We ran LDA on hexagonal GeSe (germanium monoselenide) (space group P6₃mc) and found that its formation energy per atom is -0.1 eV atom⁻¹. In the lab, GeSe (Pnma) shows a formation enthalpy of -50.3 kJ/mol, or -0.26066 eV/atom (298.15 K).

We ran PBE+D3(BJ) on fluorite-type SrCl2 (space group Fm-3m) (started as fluorite) and found that its formation energy per atom is -2.6 eV atom⁻¹. Experimentally, it has a formation enthalpy of -828.4 kJ/mol (298 K).

When ZrNb7N8 (space group P2/m) is calculated with PET-OMat-S (machine-learned potential), the formation energy per atom is -1.0 eV atom⁻¹.

We ran PBE on tetragonal ordered Mn₃Sn₀.₅Ge₀.₅C (space group P4/mmm) and found that its formation energy per atom is 0.0 eV atom⁻¹.

When SnSi4C5 (space group R3m) is calculated with PET-OMAD-S+D3(BJ) (machine-learned potential), the formation energy per atom is 0.0 eV atom⁻¹.

We ran LDA on trigonal AgAuBr₂ (space group P3m1) (remark: doubtful: it includes the strain energy of another functional's geometry) and found that its formation energy per atom is -0.2 eV atom⁻¹.

We ran r2SCAN on monoclinic Si₄Ti₃V (space group Pm) and found that its formation energy per atom is -0.7 eV atom⁻¹.

We ran optB88-vdW on CoAuCu (space group P3m1) and found that its formation energy per atom is 0.3 eV atom⁻¹.